DFT results

| Compound | Space group | Case | Theory | Remark | Formation energy from the elements [eV atom⁻¹] |
|---|---|---|---|---|---|
| triclinic C18H16Cl2N4O2Se2 | P-1, no. 2 | - | rVV10 | - | -0.19 |
| orthorhombic In6Rh4Sc3Zr3 | Amm2, no. 38 | - | r2SCAN meta-GGA | - | -0.74 |
| monoclinic InCdAgSe3 | Cm, no. 8 | ordered Cm structure with 57% unlike-atom pairs | SevenNet-l3i5+D3(BJ) (machine-learned potential) | - | -0.41 |
| monoclinic VSTe | P2/m, no. 10 | - | GGA-PBEsol | doubtful: it includes the strain energy of another functional's geometry | -0.62 |
| tetragonal Au6PdMg | I4/mmm, no. 139 | - | GGA-PBEsol | - | -0.26 |
| Ca3Al2S5Se | R3 | - | HSE06 hybrid DFT | - | -1.62 |
| filled β-cristobalite-type TaCsN2 | - | - | GGA-PBEsol | - | -0.95 |
| rhombohedral ZnBiPTe | R-3m, no. 166 | - | vdW-DF-C09 | doubtful: it includes the strain energy of another functional's geometry | -0.07 |